Crystal  Symmetry  System  Method  Remark  Result
rutile TiO₂ codoped with 1 Al_Ti and 1 F_O per 8 f.u.  -  most stable configuration found, (001)-oriented film, 0% in-plane biaxial strain, Cm symmetry  DFT (PBEsol)  not checked against measurements  softest optical mode frequency at Γ (24 atoms per cell, LO-TO splitting not included) 63 1/cm; highest Γ-point optical phonon frequency (24-atom cell, without LO-TO splitting) 810 1/cm
Si(111), with one H on each top Si atom, then modified (H replaced by F: 5.2 per nm²)  -  recoil ejection of SiF from the surface, kick along the outward normal to the group SiF as a whole, which has 3 Si-Si bonds to the surface and whose Si lies 1.62 Å below the highest atom, 1.15 nm² cell at 0 K, one trajectory after a recoil of 7.459 eV  r2SCAN molecular dynamics  -  largest slab-atom displacement at the moment the ejected SiF comes clear 0.19 Å
tetragonal SrTiO₃  I4/mcm  defect pair of H in an interstitial position and a missing Sr atom (Hᵢ–v_{Sr}), charge 0, spin 1/2, about C1 symmetry, nucleus: O with 2 Ti at 1.90 to 2.06 Å and 2 Sr at 2.56 to 2.72 Å, 2.66 Å from the atom with the most spin  hybrid DFT (HSE06)  this charge is never the stable one; some of the distortion may be the host's own  spin-up minus spin-down p occupation in the atom's PAW sphere 0.061 electrons
dimerized 2×1 (100) surface of Si₀.₅Ge₀.₅ with one hydrogen atom chemisorbed on each dimer atom  -  band of the Si-H stretch of SiH bonded to Ge and two Si (mixed with the Si-H stretch of SiH bonded to two Ge and Si; one mode per cell), lateral cell size 1.2 nm²  r2SCAN+rVV10  one random arrangement of the alloy  harmonic frequency ω 2157 1/cm; 0→1 transition wavenumber (Morse oscillator estimate) 2076 1/cm; harmonic band position after H → D exchange 1552 1/cm
RP-structured Sr₄Hf₃O₁₀  -  SG P21/c, stress = 0, ideal RP axes a ≤ b  PBEsol on r2SCAN+rVV10 geometries  this method missed its lab check; the Ruddlesden-Popper cell can't hold tilts that may lower it  optical dielectric constant ε_opt (E ∥ a) 4.28; relative permittivity at optical frequencies for E ∥ b 4.28; optical dielectric constant along the c axis 4.26
aqueous complexation of [Ge(OH)₄] by C₂H₄O₂ to produce [Ge(C₂H₃O₂)(OH)₃(H₂O)]  -  ligand, in any protonation state: acetate  r2SCAN-D4/SMD//B3LYP-D4 with 12 explicit outer waters  not checked against measurements, and ωB97M-V/SMD's mean absolute error on binding constants is 1.8 log units  base-10 logarithm of the equilibrium constant at 25 °C -0.6
corundum (Al₂O₃)  -  Ru in an interstitial position (Ruᵢ), μ_tot(q = +3) = 1 μB, μ_tot(q = +2) = 0 μB, q = +2 in a metastable atomic configuration  DD-r2SCAN  from an extrapolated curve; such barriers missed their lab check, and real ones can be far lower  classical hole-capture energy barrier from the crossing of the configuration-coordinate curves, initial charge +2 1.15 eV
H loss from cyclo[C(CCH)CCHCHCH]* to the surface, giving cyclo[C(CC)CCHCHCH]* + H*, on Al/Co-terminated CoAl(110)  -  -  r2SCAN+rVV10//rev-vdW-DF2  the same calculation in rev-vdW-DF2 missed its lab check; the slab's lower magnetic state isn't used  activation energy from the adsorbed reactant 1.08 eV
I atom loss from gas-phase SnClI₂⁻ to give SnClI⁻  -  -  ωB97M-V//ωB97X-D3(BJ)  not checked against measurements  ΔE of dissociation at 0 K 3.01 eV
atomic Si adsorbed on Si-terminated NbSi2(10-12)  -  -  rev-vdW-DF2  -  shortest bond from adsorbate Si to surface Si 2.33 Å; shortest Si–Nb bond length between adsorbate and surface 2.86 Å
surface decomposition of Ru(CH₂CHCH₂)* to Ru* + CH₂CHCH₂* over Ru(0001)  -  -  harmonic transition-state theory on optB88-vdW//rev-vdW-DF2  the same calculation in rev-vdW-DF2 missed its lab check on barriers  log10 of the rate constant of the forward reaction in s⁻¹ at 200 °C 6.8; log10 of the rate constant of the forward reaction in s⁻¹ at 300 °C 7.6; log10 of the rate constant of the forward reaction in s⁻¹ at 400 °C 8.2; log10 of the reverse rate coefficient in s⁻¹ per surface site at 300 °C, for unit coverages of the reacting species 8.6
CH₃C(N)CH₂O* + O* -> CH₃C(N)CHO* + OH* on Cu (111)  -  -  rev-vdW-DF2  this method missed its lab check  activation energy Ea (reference: reactants adsorbed separately) 0.71 eV
freestanding Hf₀.₅Zr₀.₅O₂ membrane with (111) faces and 4 cation layers, derived from the polar oIII polymorph (Pca2_1)  -  P ∥ c, alt. Hf/Zr planes, F⁻ ads. on (+) face, O swapped for F on (−) face, 1 each per 45 Å²  r2SCAN+rVV10  not checked against measurements; the k-mesh can miss a band edge  ionisation potential at the positive polar surface 7.40 eV; ionization energy (IE) at the face with negative polarization charge 7.01 eV; E_vac − E_CBM at the positive polar face 3.04 eV; electron affinity of the negative polar surface 2.66 eV; calculated VBM–CBM gap (counting any surface states) 4.36 eV
surface reaction BH₂OC(CH₃)(CHC(CH₃)(O))_ads → acac_ads + BH₂_ads on Mo(110)  -  acac: acetylacetonate  RPBE//rev-vdW-DF2  -  activation energy from the adsorbed reactant 0.53 eV; saddle-point energy with respect to the gaseous reactant -0.82 eV
free-standing (210) slab of antipolar orthorhombic (Pbca) HfO₂ with 8 cation layers  -  indices based on a 10.0 × 5.2 × 5.0 Å unit cell, bare surfaces  r2SCAN+rVV10  not checked against measurements  ⟨q_Bader⟩ of cations in cation layer 1 (surface layer = 1, average of both faces) 2.57 e; ⟨q_Bader⟩ of cations in cation layer 2 (surface layer = 1, average of both faces) 2.65 e; ⟨q_Bader⟩ of cations in cation layer 3 (surface layer = 1, average of both faces) 2.66 e; ⟨q_Bader⟩ of cations in cation layer 4 (surface layer = 1, average of both faces) 2.66 e
SbO₂⁻ + OH channel of dissociative attachment to SbO₂(OH) in the gas phase  -  -  CCSD(T)//ωB97X-D3(BJ)  not checked against measurements  0 K thermochemical threshold energy -0.61 eV
BN  F-43m  interstitial B, charge +2, spin 1/2, about C3v symmetry, nucleus: B with 4 N at 1.53 to 1.60 Å, 2.33 Å from the atom with the most spin, mean of 3 alike  hybrid DFT (HSE06)  this charge is never the stable one; in a test radical the isotropic part was over 25% off the all-electron value  principal ¹¹B hyperfine coupling constant of smallest magnitude 18.5 MHz; principal ¹¹B hyperfine coupling constant with the second-largest absolute value 20.3 MHz; boron-11 HFC principal value (largest in magnitude) 27.0 MHz; core-polarization contribution to the ¹¹B isotropic hyperfine coupling constant -1.92 MHz
N₂O on θ-TaN(0001) capped by one full layer of NH standing in for the next N layer  -  coverage 1.12 per nm², reacted: split into N2 (unbound) and O (on Ta), 1 N-O bond opened  r2SCAN+rVV10  not checked against measurements; an idealized termination; other products may be lower  reactive adsorption energy from the gas (negative if exothermic) -3.15 eV
gas-phase reaction TaEt5 + H2O → TaEt4(OH) + C2H6  -  -  PBE0-D3(BJ)  not checked against measurements; the barrier from the reactants' complex may be much higher  ΔH^‡ at 298 K for one step, referenced to isolated reactants 13.8 kJ mol⁻¹; ΔS‡ (298 K, 1 bar), one step, relative to separated reactants -157 J/(mol K)
I⁻ + PbI₃⁺ (rearranged) ion-pair channel of gas-phase PbI₄ under electron impact  -  -  CCSD(T)//ωB97X-D3(BJ)  not checked against measurements  0 K thermochemical threshold energy 6.29 eV
LaIrIn₂  Cmcm  r²SCAN geometry, a < c < b setting  DFT (PBEsol)  -  ρλ along the a axis at constant λ 19.1 ×10⁻¹⁶ Ω m²; ρλ along the b axis at constant λ 20.4 ×10⁻¹⁶ Ω m²; ρλ along the c axis at constant λ 15.8 ×10⁻¹⁶ Ω m²; resistivity times electron mean free path (same λ for all states, from the directional mean of the conductivity) 18.2 ×10⁻¹⁶ Ω m²
a-InGaZnO₄ (cooling rate 3 K/ps)  -  H atom (neighbours Ga at 1.66 Å (which has 3 O), In at 1.98 Å (5 O); nearest O at 2.63 and 2.69 Å) at an O vacancy holding two H (charge 0; as two H on metals; the missing O was bonded to 2 In and 1 Ga; nearest metals Ga at 1.9 Å, In at 2.0 Å, In at 2.5 Å, Zn at 3.1 Å and Ga at 3.4 Å)  LAK on r2SCAN geometries  such values missed their lab check, which had only other elements; a learned potential made the glass  ²H C_Q 0.071 MHz; η (EFG) 0.32
Ca-doped tetragonal (P42/nmc) Hf₀.₅Zr₀.₅O₂ with Ca on 6.25% of cation sites and compensating vacancies on 3.12% of O sites  -  zero pressure, one Hf₁₅Zr₁₅Ca₂O₆₂ SQS  r2SCAN+rVV10  the tetragonal cell is distorted, and is tetragonal only on average  mean Born dynamical charge of Ca 2.54 e; mean Born dynamical charge of Hf 5.21 e; mean Born dynamical charge of Zr 5.32 e; mean Born dynamical charge of O -2.63 e
gas-phase reaction between NiCl₂ and SiH₃ yielding NiCl and SiH₃Cl by abstraction  -  -  ωB97X-D3(BJ)  -  ΔSr(T = 298 K, P = 1 bar) -8.1 J/(mol K); ΔZPVE from reactants to products 9.5 kJ mol⁻¹
β-Si₃N₄(0001) with NH₂ and NH coverages of 6.0 and 6.0 nm⁻²  -  band of the N-H stretch of hydrogen-bonded NH bonded to two Si (mixed with the antisymmetric C-H stretch of CH2 bonded to C and Si; the lower in wavenumber of 2 such; 2 modes per cell) at the reacting site after the step N-H* + Si(nPr)Cl3 → N-Si(nPr)Cl2* + HCl, lateral cell size 1.5 nm²  rev-vdW-DF2  the product may have lower forms  average length of the bonds undergoing the stretching vibration 1.053 Å
3C-SiC:Sn (F-43m, 1.56% of C sites, [Sn] = 7.6×10²⁰ cm⁻³)  -  periodic neutral impurities, r2SCAN lattice of the undoped host, spin-orbit coupling neglected  DFT (r2SCAN)  not checked against measurements  VBM shift upon doping, with host-core alignment -0.135 eV; band-unfolding weight of the VBM state 83 %; Sn character at the top of the valence band 1.5 %; CBM energy of the doped crystal relative to the pristine CBM, after alignment at the host cores -0.020 eV; fraction of spectral weight preserved at the conduction band edge 97 %; projection of the CBM state onto Sn 1.9 %
SiClF₃(ads) → SiClF₂(ads) + F(ads) on Si-terminated CoSi₂(111)  -  -  RPBE//rev-vdW-DF2  not checked against measurements  surface reaction energy ΔE, each adsorbate in its own cell -0.14 eV
gas-phase reaction GeCl(NMe2)3 → Ge(NMe2)3 + Cl  -  -  a collision-limit estimate on ωB97M-V//PBE0-D3(BJ)  not checked against measurements  log₁₀ of the upper-bound high-pressure-limit rate coefficient in s⁻¹ at 200 °C -29.0; log₁₀ of the upper-bound high-pressure-limit rate coefficient in s⁻¹ at 300 °C -21.0; log₁₀ of the upper-bound high-pressure-limit rate coefficient in s⁻¹ at 400 °C -15.4
gas-phase ion-pair formation e⁻ + GaPhCl2 → GaPhCl⁺ + Cl⁻ + e⁻  -  -  PBE0-D3(BJ)//ωB97X-D3(BJ)  not checked against measurements  0 K thermochemical threshold energy 7.62 eV
Ge(100)-(2×1):H with one H per dimer atom  -  etch step (*Ge)2(*GeH)GeH + HF(g) + H2O(g) → (*Ge)2GeHF + *GeH2 + H2O(g) (HF breaking the Ge-Ge dimer bond, with H2O as the proton's relay), periodic slab with a lateral area of 1.28 nm²  HSE06-D3(BJ)//r2SCAN+rVV10 with a ωB97M-V cluster correction  r2SCAN+rVV10 missed its lab check on barriers  activation energy Ea with respect to the adsorbed reactant state 1.61 eV; barrier height relative to the separated reactants 0.91 eV; reverse activation energy relative to the adsorbed products 1.58 eV
AlN(0001), with NH2 on three in four of the top Al atoms and NH3 on the rest  -  bis(dimethylamino)dimethylsilane adsorbed, 1.00 nm² cell, gas at 10 Pa  transition-state theory on HSE06-D3(BJ)//r2SCAN+rVV10  not checked against measurements; the polar slab has an unscreened field  log10 of the equilibrium fractional coverage by the intact molecule at 250 °C, ignoring reactions -8.7
transition structure for the gas-phase conversion of SiCl₃(CH₂CH₂CH₃) and Si(NH₂)(OSiH₃)₃ into SiCl₂(NH₂)(CH₂CH₂CH₃) and SiCl(OSiH₃)₃  -  singlet path, step 1 of 2; second reactant: a molecular model of an amino group on oxide; surface modeled: silicon oxynitride  ωB97X-D3(BJ)  -  silicon–chlorine distance for the bond that the reaction cleaves 3.00 Å; Si-Cl Mayer bond order (bond broken by the reaction) 0.20; silicon–nitrogen distance for the bond that the reaction cleaves 1.84 Å; Si-N Mayer bond order (bond broken by the reaction) 0.87; Si-N bond distance (bond that forms during the reaction) 1.83 Å; Si-N MBO (bond formed on reaction) 0.94